* amorphous InGaZnO4 of low density (5.24 g/cm³), O atom (bonded to 2 Ga and 1 Zn; 2.85 Å from the defect) at an O vacancy holding two H (charge 0; as two H on metals; the missing O was bonded to 2 In and 2 Zn; nearest metals In at 1.9 Å, In at 2.2 Å, Zn at 2.3 Å, Zn at 2.3 Å and Ga at 3.4 Å): LAK on r²SCAN geometries (remark: such values missed their lab check; a learned potential made the glass) quadrupole coupling C_Q of ¹⁷O 4.12 MHz